First-principles data

| Formula | Space group | System | lab value | Functional | Remark | Electron effective mass m* [m_0] |
|---|---|---|---|---|---|---|
| tetragonal Al₄NPAs₂ | No. 121 | - | - | AM05 | - | 0.19 |
| trigonal SrPb₅Te₆ (strontium lead telluride) | No. 162 | - | - | hybrid DFT (HSE06) | - | 0.18 |
| tetragonal SiSe₂ | No. 115 | - | - | HSE06+D3 | doubtful: the result may have an error that comes from the set-up or the analysis | 0.26 |
| rutile TiO₂ | No. 136 | - | TiO2 (anatase, I41/amd): electron mass 1 m_e (single crystal) | DFT-PBEsol | doubtful | 0.82 |
| tetragonal AlBSb₂ | No. 122 | - | - | LAK | - | 0.42 |
| monoclinic NaSbSeS | No. 10 | - | - | DFT (r2SCAN) | - | 0.23 |
| rhombohedral MgI₂ (magnesium iodide) | No. 166 | isolated sheet, thickness of 2 layers | - | HISS | - | 0.37 |
| monoclinic Bi₄S₂TeSeCl₄ | No. 8 | - | - | DFT (LDA) | - | 0.55 |
| trigonal BaSbAsO₆ | No. 149 | - | - | DFT (LDA) | - | 0.42 |
| triclinic Cd₃Hg₅O₈ (cadmium mercury oxide) | No. 1 | - | - | r²SCAN+D3(BJ) | - | 1.07 |
| Pb4SnSSe4 | I4/m | - | - | DFT (r2SCAN) | - | 0.14 |
| monoclinic Sr₄PSbI₂ | No. 10 | - | - | TM | doubtful | 0.38 |